Relaxed structures from a DFT study of the reaction SiH2Cl2(g) → SiH2Cl* + Cl* (dissociative adsorption) at two neighbouring rebonded atoms at a step's foot (bare Si and bare Si) on otherwise H-covered Si(001)-2×1 with rebonded SB steps

They can include metastable forms and reference structures, such as a clean host or a free molecule. Learned potentials proposed many of the starting structures, and made any amorphous part.

A slab (Cl2H92Si205), relaxed in r2SCAN+rVV10 with the first 128 atoms held:
299
Lattice="15.3748 0 0 0 30.7495 0 0 0 25" pbc="T T F"
H 1.922 0.789 6
H 5.766 0.789 6
H 9.609 0.789 6
H 13.453 0.789 6
H 1.922 3.055 6
H 5.766 3.055 6
H 9.609 3.055 6
H 13.453 3.055 6
H 1.922 4.633 6
H 5.766 4.633 6
H 9.609 4.633 6
H 13.453 4.633 6
H 1.922 6.899 6
H 5.766 6.899 6
H 9.609 6.899 6
H 13.453 6.899 6
H 1.922 8.476 6
H 5.766 8.476 6
H 9.609 8.476 6
H 13.453 8.476 6
H 1.922 10.742 6
H 5.766 10.742 6
H 9.609 10.742 6
H 13.453 10.742 6
H 1.922 12.32 6
H 5.766 12.32 6
H 9.609 12.32 6
H 13.453 12.32 6
H 1.922 14.586 6
H 5.766 14.586 6
H 9.609 14.586 6
H 13.453 14.586 6
H 1.922 16.164 6
H 5.766 16.164 6
H 9.609 16.164 6
H 13.453 16.164 6
H 1.922 18.43 6
H 5.766 18.43 6
H 9.609 18.43 6
H 13.453 18.43 6
H 1.922 20.007 6
H 5.766 20.007 6
H 9.609 20.007 6
H 13.453 20.007 6
H 1.922 22.273 6
H 5.766 22.273 6
H 9.609 22.273 6
H 13.453 22.273 6
H 1.922 23.851 6
H 5.766 23.851 6
H 9.609 23.851 6
H 13.453 23.851 6
H 1.922 26.117 6
H 5.766 26.117 6
H 9.609 26.117 6
H 13.453 26.117 6
H 1.922 27.695 6
H 5.766 27.695 6
H 9.609 27.695 6
H 13.453 27.695 6
H 1.922 29.961 6
H 5.766 29.961 6
H 9.609 29.961 6
H 13.453 29.961 6
Si 1.922 1.922 6.968
Si 5.766 1.922 6.968
Si 9.609 1.922 6.968
Si 13.453 1.922 6.968
Si 1.922 5.766 6.968
Si 5.766 5.766 6.968
Si 9.609 5.766 6.968
Si 13.453 5.766 6.968
Si 1.922 9.609 6.968
Si 5.766 9.609 6.968
Si 9.609 9.609 6.968
Si 13.453 9.609 6.968
Si 1.922 13.453 6.968
Si 5.766 13.453 6.968
Si 9.609 13.453 6.968
Si 13.453 13.453 6.968
Si 1.922 17.297 6.968
Si 5.766 17.297 6.968
Si 9.609 17.297 6.968
Si 13.453 17.297 6.968
Si 1.922 21.14 6.968
Si 5.766 21.14 6.968
Si 9.609 21.14 6.968
Si 13.453 21.14 6.968
Si 1.922 24.984 6.968
Si 5.766 24.984 6.968
Si 9.609 24.984 6.968
Si 13.453 24.984 6.968
Si 1.922 28.828 6.968
Si 5.766 28.828 6.968
Si 9.609 28.828 6.968
Si 13.453 28.828 6.968
Si 0 1.922 8.327
Si 3.844 1.922 8.327
Si 7.687 1.922 8.327
Si 11.531 1.922 8.327
Si 0 5.766 8.327
Si 3.844 5.766 8.327
Si 7.687 5.766 8.327
Si 11.531 5.766 8.327
Si 0 9.609 8.327
Si 3.844 9.609 8.327
Si 7.687 9.609 8.327
Si 11.531 9.609 8.327
Si 0 13.453 8.327
Si 3.844 13.453 8.327
Si 7.687 13.453 8.327
Si 11.531 13.453 8.327
Si 0 17.297 8.327
Si 3.844 17.297 8.327
Si 7.687 17.297 8.327
Si 11.531 17.297 8.327
Si 0 21.14 8.327
Si 3.844 21.14 8.327
Si 7.687 21.14 8.327
Si 11.531 21.14 8.327
Si 0 24.984 8.327
Si 3.844 24.984 8.327
Si 7.687 24.984 8.327
Si 11.531 24.984 8.327
Si 0 28.828 8.327
Si 3.844 28.828 8.327
Si 7.687 28.828 8.327
Si 11.531 28.828 8.327
Si 0 3.844 9.63
Si 3.842 3.843 9.629
Si 7.688 3.844 9.63
Si 11.531 3.844 9.63
Si 3.862 11.527 9.614
Si 7.67 11.525 9.62
Si 11.549 11.525 9.62
Si 15.357 11.527 9.614
Si 3.863 26.911 9.616
Si 7.668 26.911 9.616
Si 11.551 26.911 9.616
Si 15.355 26.911 9.616
Si 3.868 15.381 9.668
Si 7.662 15.381 9.669
Si 11.557 15.381 9.668
Si 15.351 15.381 9.668
Si 3.877 19.218 9.711
Si 7.654 19.218 9.711
Si 11.564 19.218 9.711
Si 15.342 19.218 9.711
Si 3.869 23.056 9.669
Si 7.663 23.057 9.669
Si 11.556 23.057 9.669
Si 15.35 23.056 9.669
Si -0.001 7.717 9.793
Si 3.844 7.717 9.792
Si 7.686 7.717 9.793
Si 11.534 7.717 9.793
Si 3.845 30.719 9.794
Si 7.685 30.719 9.795
Si 11.533 30.719 9.795
Si 15.373 30.719 9.795
Si 1.921 3.843 10.944
Si 5.765 3.841 10.943
Si 9.609 3.843 10.946
Si 13.452 3.843 10.945
Si 1.922 11.497 10.867
Si 9.61 11.495 10.885
Si 1.922 26.94 10.869
Si 9.609 26.94 10.869
Si 5.767 11.579 10.956
Si 13.453 11.58 10.957
Si 1.922 15.38 10.953
Si 9.61 15.386 10.951
Si 1.922 19.218 11.006
Si 9.609 19.22 11.006
Si 1.922 23.056 10.953
Si 9.609 23.057 10.953
Si 5.766 26.857 10.958
Si 13.453 26.857 10.958
Si 5.764 15.429 11.073
Si 13.455 15.43 11.072
Si 5.766 23.009 11.073
Si 13.453 23.009 11.073
Si 1.922 7.757 11.234
Si 5.764 7.774 11.239
Si 9.61 7.753 11.233
Si 13.454 7.774 11.241
Si 5.766 19.218 11.174
Si 13.453 19.219 11.174
Si 1.922 30.679 11.234
Si 5.765 30.658 11.245
Si 9.609 30.679 11.235
Si 13.453 30.659 11.246
Si 1.922 13.392 12.16
Si 9.61 13.402 12.162
Si 1.922 25.043 12.161
Si 9.609 25.044 12.161
Si 5.761 13.47 12.337
Si 13.459 13.471 12.336
Si 1.922 17.269 12.304
Si 9.609 17.271 12.305
Si 1.922 21.168 12.304
Si 9.609 21.169 12.304
Si 5.766 24.966 12.338
Si 13.453 24.967 12.338
Si 1.921 2.01 12.429
Si 5.764 2.002 12.426
Si 9.61 2.009 12.43
Si 13.452 2.003 12.427
Si 1.921 5.677 12.429
Si 5.762 5.683 12.422
Si 9.611 5.677 12.432
Si 13.452 5.683 12.426
Si 1.922 9.849 12.523
Si 9.614 9.828 12.538
Si 1.922 28.588 12.525
Si 9.609 28.588 12.525
Si 5.761 9.869 12.551
Si 13.459 9.871 12.551
Si 5.765 17.272 12.556
Si 13.454 17.273 12.556
Si 5.766 21.165 12.556
Si 13.453 21.165 12.556
Si 5.765 28.557 12.559
Si 13.453 28.557 12.56
Si 3.845 2.638 13.642
Si 7.685 2.635 13.641
Si 11.533 2.639 13.645
Si 15.373 2.638 13.642
Si 3.844 5.049 13.642
Si 7.681 5.045 13.635
Si 15.372 5.049 13.642
Si 11.534 5.05 13.647
Si 0.064 13.131 13.568
Si 3.78 13.131 13.568
Si 7.748 13.148 13.561
Si 11.472 13.148 13.56
Si 0.062 25.303 13.567
Si 3.781 25.303 13.567
Si 7.75 25.303 13.567
Si 11.469 25.304 13.567
Si 0.025 10.631 13.735
Si 3.82 10.631 13.734
Si 7.705 10.648 13.689
Si 11.518 10.649 13.694
Si 0.024 27.802 13.737
Si 3.82 27.802 13.737
Si 7.711 27.802 13.737
Si 11.507 27.802 13.737
Si 0.116 17.18 13.804
Si 3.728 17.18 13.804
Si 7.803 17.182 13.805
Si 11.416 17.183 13.804
Si 0.116 21.256 13.804
Si 3.728 21.256 13.804
Si 7.803 21.257 13.804
Si 11.416 21.258 13.803
H 9.551 7.841 14.864
Si 0.712 15.066 14.901
Si 3.132 15.066 14.901
Si 8.4 15.071 14.905
Si 10.821 15.072 14.904
Si 0.712 23.369 14.9
Si 3.132 23.369 14.9
Si 8.399 23.37 14.901
Si 10.82 23.371 14.901
H -0.001 2.112 15.04
H 3.845 2.112 15.04
H 7.685 2.114 15.041
H 11.532 2.111 15.041
H 3.847 5.577 15.039
H 7.67 5.565 15.036
H 11.536 5.578 15.043
H 15.373 5.576 15.04
Si 0.715 19.218 14.981
Si 3.129 19.218 14.981
Si 8.402 19.22 14.981
Si 10.817 19.221 14.981
H 0.039 10.139 15.144
H 3.806 10.139 15.144
H 0.04 28.293 15.146
H 3.804 28.293 15.146
H 7.727 28.293 15.146
H 11.492 28.293 15.146
H 7.447 8.193 16.092
Si 8.916 8.112 16.17
H 0.227 15.066 16.314
H 3.617 15.066 16.314
H 7.912 15.07 16.317
H 11.308 15.07 16.317
H 0.227 23.369 16.314
H 3.617 23.369 16.314
H 7.914 23.37 16.314
H 11.304 23.37 16.314
H 0.221 19.218 16.391
H 3.623 19.218 16.39
H 7.908 19.22 16.391
H 11.31 19.221 16.391
Cl 9.642 9.881 16.897
Cl 9.429 6.606 17.453

A slab (Cl2H92Si205), relaxed in r2SCAN+rVV10 with the first 128 atoms held:
299
Lattice="15.3748 0 0 0 30.7495 0 0 0 25" pbc="T T F"
H 1.922 0.789 6
H 5.766 0.789 6
H 9.609 0.789 6
H 13.453 0.789 6
H 1.922 3.055 6
H 5.766 3.055 6
H 9.609 3.055 6
H 13.453 3.055 6
H 1.922 4.633 6
H 5.766 4.633 6
H 9.609 4.633 6
H 13.453 4.633 6
H 1.922 6.899 6
H 5.766 6.899 6
H 9.609 6.899 6
H 13.453 6.899 6
H 1.922 8.476 6
H 5.766 8.476 6
H 9.609 8.476 6
H 13.453 8.476 6
H 1.922 10.742 6
H 5.766 10.742 6
H 9.609 10.742 6
H 13.453 10.742 6
H 1.922 12.32 6
H 5.766 12.32 6
H 9.609 12.32 6
H 13.453 12.32 6
H 1.922 14.586 6
H 5.766 14.586 6
H 9.609 14.586 6
H 13.453 14.586 6
H 1.922 16.164 6
H 5.766 16.164 6
H 9.609 16.164 6
H 13.453 16.164 6
H 1.922 18.43 6
H 5.766 18.43 6
H 9.609 18.43 6
H 13.453 18.43 6
H 1.922 20.007 6
H 5.766 20.007 6
H 9.609 20.007 6
H 13.453 20.007 6
H 1.922 22.273 6
H 5.766 22.273 6
H 9.609 22.273 6
H 13.453 22.273 6
H 1.922 23.851 6
H 5.766 23.851 6
H 9.609 23.851 6
H 13.453 23.851 6
H 1.922 26.117 6
H 5.766 26.117 6
H 9.609 26.117 6
H 13.453 26.117 6
H 1.922 27.695 6
H 5.766 27.695 6
H 9.609 27.695 6
H 13.453 27.695 6
H 1.922 29.961 6
H 5.766 29.961 6
H 9.609 29.961 6
H 13.453 29.961 6
Si 1.922 1.922 6.968
Si 5.766 1.922 6.968
Si 9.609 1.922 6.968
Si 13.453 1.922 6.968
Si 1.922 5.766 6.968
Si 5.766 5.766 6.968
Si 9.609 5.766 6.968
Si 13.453 5.766 6.968
Si 1.922 9.609 6.968
Si 5.766 9.609 6.968
Si 9.609 9.609 6.968
Si 13.453 9.609 6.968
Si 1.922 13.453 6.968
Si 5.766 13.453 6.968
Si 9.609 13.453 6.968
Si 13.453 13.453 6.968
Si 1.922 17.297 6.968
Si 5.766 17.297 6.968
Si 9.609 17.297 6.968
Si 13.453 17.297 6.968
Si 1.922 21.14 6.968
Si 5.766 21.14 6.968
Si 9.609 21.14 6.968
Si 13.453 21.14 6.968
Si 1.922 24.984 6.968
Si 5.766 24.984 6.968
Si 9.609 24.984 6.968
Si 13.453 24.984 6.968
Si 1.922 28.828 6.968
Si 5.766 28.828 6.968
Si 9.609 28.828 6.968
Si 13.453 28.828 6.968
Si 0 1.922 8.327
Si 3.844 1.922 8.327
Si 7.687 1.922 8.327
Si 11.531 1.922 8.327
Si 0 5.766 8.327
Si 3.844 5.766 8.327
Si 7.687 5.766 8.327
Si 11.531 5.766 8.327
Si 0 9.609 8.327
Si 3.844 9.609 8.327
Si 7.687 9.609 8.327
Si 11.531 9.609 8.327
Si 0 13.453 8.327
Si 3.844 13.453 8.327
Si 7.687 13.453 8.327
Si 11.531 13.453 8.327
Si 0 17.297 8.327
Si 3.844 17.297 8.327
Si 7.687 17.297 8.327
Si 11.531 17.297 8.327
Si 0 21.14 8.327
Si 3.844 21.14 8.327
Si 7.687 21.14 8.327
Si 11.531 21.14 8.327
Si 0 24.984 8.327
Si 3.844 24.984 8.327
Si 7.687 24.984 8.327
Si 11.531 24.984 8.327
Si 0 28.828 8.327
Si 3.844 28.828 8.327
Si 7.687 28.828 8.327
Si 11.531 28.828 8.327
Si 0.001 3.844 9.63
Si 3.845 3.844 9.629
Si 7.686 3.844 9.629
Si 11.529 3.844 9.63
Si 3.876 11.526 9.62
Si 7.657 11.526 9.617
Si 11.539 11.528 9.613
Si 15.363 11.523 9.618
Si 3.863 26.911 9.615
Si 7.668 26.911 9.615
Si 11.551 26.911 9.616
Si 15.355 26.911 9.616
Si 3.873 15.38 9.668
Si 7.659 15.381 9.668
Si 11.554 15.381 9.667
Si 15.355 15.381 9.668
Si 3.877 19.218 9.71
Si 7.654 19.219 9.71
Si 11.563 19.218 9.711
Si 15.342 19.218 9.711
Si 3.869 23.056 9.668
Si 7.662 23.057 9.668
Si 11.556 23.056 9.669
Si 15.35 23.056 9.669
Si 0.007 7.716 9.79
Si 3.855 7.72 9.8
Si 7.675 7.715 9.793
Si 11.524 7.718 9.791
Si 3.846 30.719 9.794
Si 7.685 30.719 9.794
Si 11.533 30.719 9.795
Si 15.373 30.719 9.795
Si 1.923 3.844 10.944
Si 5.766 3.847 10.946
Si 9.607 3.846 10.944
Si 13.453 3.84 10.943
Si 1.931 11.495 10.87
Si 9.602 11.505 10.872
Si 9.608 15.386 10.95
Si 1.922 26.94 10.869
Si 9.609 26.941 10.869
Si 5.771 11.56 10.979
Si 13.444 11.587 10.952
Si 1.926 15.379 10.954
Si 1.923 19.218 11.006
Si 9.608 19.22 11.006
Si 1.922 23.056 10.953
Si 9.609 23.057 10.952
Si 5.765 26.857 10.958
Si 13.453 26.857 10.958
Si 5.767 15.417 11.078
Si 13.455 15.438 11.065
Si 5.765 23.009 11.072
Si 13.453 23.009 11.073
Si 1.926 7.758 11.234
Si 9.6 7.761 11.226
Si 13.453 7.756 11.224
Si 5.765 19.217 11.174
Si 13.453 19.219 11.174
Si 1.922 30.679 11.234
Si 5.765 30.66 11.245
Si 9.609 30.68 11.234
Si 13.453 30.659 11.246
Si 5.769 7.802 11.263
Si 1.935 13.391 12.162
Si 9.577 13.404 12.161
Si 1.922 25.043 12.161
Si 9.609 25.044 12.161
Si 5.784 13.459 12.345
Si 13.47 13.481 12.33
Si 1.924 17.268 12.304
Si 9.604 17.271 12.304
Si 1.922 21.167 12.304
Si 9.608 21.169 12.304
Si 5.765 24.966 12.337
Si 13.453 24.967 12.338
Si 1.923 2.01 12.429
Si 5.766 2.005 12.426
Si 9.607 2.012 12.428
Si 13.453 2.003 12.428
Si 1.925 5.678 12.428
Si 5.766 5.693 12.421
Si 9.604 5.683 12.426
Si 13.454 5.678 12.427
Si 1.936 9.848 12.528
Si 9.453 9.841 12.522
Si 13.485 9.848 12.542
Si 1.922 28.588 12.525
Si 9.609 28.589 12.525
Si 5.85 9.89 12.608
Si 5.766 17.269 12.552
Si 13.454 17.274 12.558
Si 5.765 21.164 12.554
Si 13.453 21.165 12.557
Si 5.765 28.558 12.559
Si 13.453 28.557 12.56
Si 11.45 10.702 13.428
Si 11.467 13.196 13.532
Si -0.001 2.638 13.642
Si 3.846 2.641 13.641
Si 7.685 2.641 13.642
Si 11.531 2.641 13.641
Si 0.002 5.048 13.641
Si 3.85 5.052 13.64
Si 7.682 5.052 13.641
Si 11.528 5.053 13.637
Si 0.072 13.141 13.567
Si 3.795 13.121 13.568
Si 7.748 13.073 13.592
Si 0.062 25.303 13.567
Si 3.781 25.303 13.567
Si 7.749 25.304 13.567
Si 11.468 25.304 13.567
Si 0.035 10.647 13.738
Si 3.851 10.616 13.735
Si 0.024 27.802 13.736
Si 3.82 27.802 13.736
Si 7.711 27.802 13.736
Si 11.507 27.802 13.736
Si 0.118 17.181 13.804
Si 3.731 17.178 13.803
Si 7.8 17.18 13.806
Si 11.413 17.188 13.801
Si 0.116 21.256 13.804
Si 3.729 21.255 13.803
Si 7.802 21.257 13.803
Si 11.415 21.258 13.803
Si 7.713 10.528 14.057
Si 8.371 15.049 14.879
Si 0.72 15.071 14.904
Si 3.141 15.06 14.896
Si 10.791 15.088 14.91
Si 0.712 23.369 14.9
Si 3.133 23.369 14.9
Si 8.398 23.37 14.9
Si 10.819 23.371 14.901
H -0.001 2.113 15.04
H 3.845 2.114 15.039
H 7.687 2.113 15.039
H 11.531 2.12 15.04
H 3.845 5.577 15.038
H 7.687 5.578 15.039
H 11.531 5.581 15.035
H 15.373 5.577 15.038
Si 0.717 19.219 14.981
Si 3.131 19.216 14.979
Si 8.398 19.219 14.979
Si 10.812 19.223 14.982
H 0.017 10.146 15.144
H 0.04 28.293 15.146
H 3.804 28.293 15.146
H 7.727 28.294 15.146
H 11.492 28.293 15.146
H 3.795 10.143 15.151
Cl 11.31 9.837 15.776
H 9.52 12.121 15.805
H 0.231 15.066 16.315
H 3.619 15.068 16.312
H 7.911 15.068 16.303
H 11.297 15.054 16.316
H 0.228 23.369 16.314
H 3.616 23.369 16.313
H 7.914 23.37 16.313
H 11.303 23.37 16.314
H 0.222 19.218 16.391
H 3.624 19.218 16.39
H 7.906 19.221 16.39
H 11.309 19.22 16.391
Si 9.879 11.064 16.759
H 8.856 10.155 17.281
Cl 10.889 11.926 18.31

A slab (Cl2H92Si205), relaxed in r2SCAN+rVV10 with the first 128 atoms held:
299
Lattice="15.3748 0 0 0 30.7495 0 0 0 25" pbc="T T F"
H 1.922 0.789 6
H 5.766 0.789 6
H 9.609 0.789 6
H 13.453 0.789 6
H 1.922 3.055 6
H 5.766 3.055 6
H 9.609 3.055 6
H 13.453 3.055 6
H 1.922 4.633 6
H 5.766 4.633 6
H 9.609 4.633 6
H 13.453 4.633 6
H 1.922 6.899 6
H 5.766 6.899 6
H 9.609 6.899 6
H 13.453 6.899 6
H 1.922 8.476 6
H 5.766 8.476 6
H 9.609 8.476 6
H 13.453 8.476 6
H 1.922 10.742 6
H 5.766 10.742 6
H 9.609 10.742 6
H 13.453 10.742 6
H 1.922 12.32 6
H 5.766 12.32 6
H 9.609 12.32 6
H 13.453 12.32 6
H 1.922 14.586 6
H 5.766 14.586 6
H 9.609 14.586 6
H 13.453 14.586 6
H 1.922 16.164 6
H 5.766 16.164 6
H 9.609 16.164 6
H 13.453 16.164 6
H 1.922 18.43 6
H 5.766 18.43 6
H 9.609 18.43 6
H 13.453 18.43 6
H 1.922 20.007 6
H 5.766 20.007 6
H 9.609 20.007 6
H 13.453 20.007 6
H 1.922 22.273 6
H 5.766 22.273 6
H 9.609 22.273 6
H 13.453 22.273 6
H 1.922 23.851 6
H 5.766 23.851 6
H 9.609 23.851 6
H 13.453 23.851 6
H 1.922 26.117 6
H 5.766 26.117 6
H 9.609 26.117 6
H 13.453 26.117 6
H 1.922 27.695 6
H 5.766 27.695 6
H 9.609 27.695 6
H 13.453 27.695 6
H 1.922 29.961 6
H 5.766 29.961 6
H 9.609 29.961 6
H 13.453 29.961 6
Si 1.922 1.922 6.968
Si 5.766 1.922 6.968
Si 9.609 1.922 6.968
Si 13.453 1.922 6.968
Si 1.922 5.766 6.968
Si 5.766 5.766 6.968
Si 9.609 5.766 6.968
Si 13.453 5.766 6.968
Si 1.922 9.609 6.968
Si 5.766 9.609 6.968
Si 9.609 9.609 6.968
Si 13.453 9.609 6.968
Si 1.922 13.453 6.968
Si 5.766 13.453 6.968
Si 9.609 13.453 6.968
Si 13.453 13.453 6.968
Si 1.922 17.297 6.968
Si 5.766 17.297 6.968
Si 9.609 17.297 6.968
Si 13.453 17.297 6.968
Si 1.922 21.14 6.968
Si 5.766 21.14 6.968
Si 9.609 21.14 6.968
Si 13.453 21.14 6.968
Si 1.922 24.984 6.968
Si 5.766 24.984 6.968
Si 9.609 24.984 6.968
Si 13.453 24.984 6.968
Si 1.922 28.828 6.968
Si 5.766 28.828 6.968
Si 9.609 28.828 6.968
Si 13.453 28.828 6.968
Si 0 1.922 8.327
Si 3.844 1.922 8.327
Si 7.687 1.922 8.327
Si 11.531 1.922 8.327
Si 0 5.766 8.327
Si 3.844 5.766 8.327
Si 7.687 5.766 8.327
Si 11.531 5.766 8.327
Si 0 9.609 8.327
Si 3.844 9.609 8.327
Si 7.687 9.609 8.327
Si 11.531 9.609 8.327
Si 0 13.453 8.327
Si 3.844 13.453 8.327
Si 7.687 13.453 8.327
Si 11.531 13.453 8.327
Si 0 17.297 8.327
Si 3.844 17.297 8.327
Si 7.687 17.297 8.327
Si 11.531 17.297 8.327
Si 0 21.14 8.327
Si 3.844 21.14 8.327
Si 7.687 21.14 8.327
Si 11.531 21.14 8.327
Si 0 24.984 8.327
Si 3.844 24.984 8.327
Si 7.687 24.984 8.327
Si 11.531 24.984 8.327
Si 0 28.828 8.327
Si 3.844 28.828 8.327
Si 7.687 28.828 8.327
Si 11.531 28.828 8.327
Si 0 3.844 9.63
Si 3.844 3.844 9.63
Si 7.688 3.844 9.63
Si 11.531 3.844 9.63
Si 3.861 11.527 9.613
Si 7.671 11.525 9.62
Si 11.549 11.525 9.62
Si 15.356 11.527 9.614
Si 3.863 26.911 9.616
Si 7.668 26.911 9.616
Si 11.551 26.911 9.616
Si 15.355 26.911 9.616
Si 3.867 15.381 9.667
Si 7.662 15.381 9.668
Si 11.557 15.381 9.668
Si 15.351 15.381 9.667
Si 3.877 19.218 9.711
Si 7.655 19.218 9.711
Si 11.564 19.218 9.711
Si 15.342 19.218 9.711
Si 3.868 23.056 9.669
Si 7.663 23.057 9.669
Si 11.556 23.057 9.669
Si 15.35 23.056 9.669
Si -0.001 7.717 9.793
Si 3.844 7.716 9.792
Si 7.686 7.717 9.794
Si 11.533 7.717 9.794
Si 3.846 30.719 9.794
Si 7.685 30.719 9.794
Si 11.533 30.719 9.794
Si 15.373 30.719 9.794
Si 1.922 3.843 10.944
Si 5.766 3.843 10.945
Si 9.609 3.844 10.946
Si 13.453 3.842 10.944
Si 1.922 11.497 10.867
Si 9.611 11.493 10.886
Si 1.922 26.94 10.869
Si 9.609 26.94 10.869
Si 5.766 11.581 10.955
Si 13.453 11.579 10.957
Si 1.921 15.381 10.953
Si 9.609 15.386 10.951
Si 1.922 19.218 11.006
Si 9.609 19.219 11.007
Si 1.922 23.056 10.953
Si 9.609 23.056 10.953
Si 5.766 26.857 10.958
Si 13.453 26.857 10.958
Si 5.763 15.432 11.07
Si 13.455 15.43 11.072
Si 5.765 23.009 11.073
Si 13.453 23.009 11.073
Si 1.922 7.757 11.233
Si 5.764 7.772 11.24
Si 9.61 7.752 11.235
Si 13.455 7.773 11.241
Si 5.766 19.219 11.174
Si 13.452 19.218 11.175
Si 1.922 30.679 11.234
Si 5.766 30.659 11.245
Si 9.609 30.679 11.234
Si 13.453 30.658 11.245
Si 1.921 13.393 12.16
Si 9.61 13.402 12.161
Si 1.922 25.043 12.161
Si 9.609 25.043 12.161
Si 5.757 13.474 12.332
Si 13.458 13.472 12.335
Si 1.921 17.269 12.304
Si 9.609 17.27 12.306
Si 1.922 21.168 12.304
Si 9.609 21.168 12.304
Si 5.766 24.967 12.338
Si 13.453 24.966 12.338
Si 1.922 2.009 12.428
Si 5.766 2.003 12.427
Si 9.609 2.009 12.429
Si 13.453 2.002 12.425
Si 1.922 5.677 12.428
Si 5.766 5.683 12.427
Si 9.61 5.676 12.434
Si 13.454 5.682 12.426
Si 1.922 9.848 12.523
Si 9.613 9.828 12.543
Si 5.758 9.868 12.549
Si 1.922 28.588 12.525
Si 9.609 28.588 12.525
Si 13.459 9.869 12.551
Si 5.765 17.273 12.557
Si 13.452 17.272 12.557
Si 5.765 21.165 12.556
Si 13.453 21.165 12.556
Si 5.766 28.557 12.559
Si 13.453 28.557 12.559
Si -0.001 2.637 13.641
Si 3.845 2.637 13.641
Si 7.686 2.639 13.643
Si 11.533 2.636 13.641
Si -0.001 5.048 13.641
Si 3.845 5.048 13.641
Si 11.535 5.047 13.643
Si 7.686 5.05 13.646
Si 0.063 13.131 13.568
Si 3.779 13.132 13.566
Si 11.473 13.145 13.559
Si 7.742 13.152 13.555
Si 0.062 25.303 13.567
Si 3.781 25.303 13.567
Si 7.75 25.303 13.567
Si 11.469 25.303 13.567
Si 0.024 10.631 13.733
Si 3.819 10.633 13.732
Si 11.519 10.647 13.698
Si 7.701 10.659 13.677
Si 0.024 27.802 13.736
Si 3.82 27.802 13.736
Si 7.711 27.802 13.736
Si 11.507 27.802 13.736
Si 0.115 17.18 13.804
Si 3.728 17.18 13.804
Si 7.803 17.181 13.806
Si 11.415 17.18 13.807
Si 0.115 21.256 13.804
Si 3.728 21.256 13.804
Si 7.803 21.257 13.804
Si 11.415 21.257 13.804
Si 0.711 15.066 14.9
Si 3.132 15.066 14.9
Si 8.397 15.068 14.905
Si 10.819 15.066 14.905
Si 0.711 23.369 14.9
Si 3.132 23.369 14.9
Si 8.399 23.37 14.9
Si 10.819 23.37 14.9
H -0.001 2.111 15.039
H 3.844 2.111 15.039
H 7.687 2.111 15.04
H 11.534 2.11 15.038
H -0.001 5.574 15.039
H 3.843 5.574 15.039
H 7.686 5.578 15.043
H 11.541 5.565 15.043
Si 0.714 19.218 14.98
Si 3.129 19.218 14.98
Si 8.401 19.22 14.981
Si 10.816 19.22 14.981
H 0.04 10.14 15.143
H 3.807 10.142 15.142
H 0.039 28.293 15.146
H 3.804 28.293 15.146
H 7.727 28.293 15.146
H 11.492 28.293 15.146
Cl 9.421 8.264 16.19
H 0.228 15.066 16.314
H 3.616 15.066 16.313
H 7.909 15.064 16.317
H 11.305 15.062 16.318
H 0.227 23.369 16.314
H 3.616 23.369 16.314
H 7.914 23.37 16.314
H 11.304 23.37 16.314
H 0.221 19.219 16.391
H 3.622 19.218 16.39
H 7.908 19.221 16.391
H 11.309 19.22 16.392
Cl 9.615 11.565 16.807
H 7.218 9.975 16.918
Si 8.643 9.822 17.26
H 8.869 9.545 18.689
